r²SCAN gives Ba2Ir2ZnSn3 [Cm] an Im ε_inter at ħω = 0.5 eV of 69, an Im ε_inter at ħω = 0.75 eV of 44, an Im ε_inter at ħω = 1 eV of 25, an Im ε_inter at ħω = 1.25 eV of 22, an Im ε_inter at ħω = 1.5 eV of 16 and an Im ε_inter at ħω = 2 eV of 10.

r²SCAN predicts that K3Na4Hg4 [Immm] has a free-carrier plasma energy without interband screening of 2.50 eV, a minimum Drude plasma frequency over polarization directions of 1.76 eV, a position of the lowest plasmon resonance of 3.55 eV, a width of the transparency window above the plasmon of 0.23 eV, a plasmonic quality factor −ε_1/ε_2 at 633 nm of 1.6 and a total solar absorptance of an opaque surface of 28 %.

r²SCAN gives SrAg2SiSeS3 [#1] a m*_h (11° off [110]) of 0.32 m0, a m*_h (15° off [011]) of 0.39 m0 and a m*_h (10° off [101]) of 0.75 m0.

r²SCAN gives Sc4CoRh2Pd [#166] a volume per atom of 16.7 Å³/atom.

r²SCAN predicts that Co6Ge2C [#123] has a formation energy per atom of 0.13 eV atom⁻¹.

r²SCAN predicts that PdAu [#12] has a formation energy per atom of -0.09 eV atom⁻¹.

r²SCAN gives BaPr2CoS5 [#140] a G of 36.5 GPa, a Young's modulus of 92.3 GPa, a Poisson's ratio ν of 0.27, a mass density of 4.97 g/cm3, a modulus of hydrostatic compression of 65.7 GPa and a universal anisotropy factor A_U of 0.07.

r²SCAN gives Hf3Pd12Al [#123] an Im ε_inter at ħω = 3 eV of 21 and an Im ε_inter at ħω = 5 eV of 7.8.

r²SCAN + spin-orbit coupling predicts that Ni2Pd [#227] has a Ni orbital moment for magnetization along the a axis of 0.063 Bohr magnetons and a Pd orbital moment for magnetization along the a axis of 0.030 Bohr magnetons.

r²SCAN predicts that CaCu2Si8O20 [#114] has a d_NN(Si–O) of 1.60 Å, a d_NN(Cu–O) of 1.79 Å and a d_NN(Ca–O) of 2.41 Å.

r²SCAN predicts that Y3Pt3Si2 [Pnma] has a DOS at E_F with SOC of 0.44 per eV per atom and a cohesive energy E_c including the spin-orbit interaction of 5.89 eV atom⁻¹.

r²SCAN+rVV10 gives C15H13N3 [#4] an effective mass of electrons of 4.20 m0.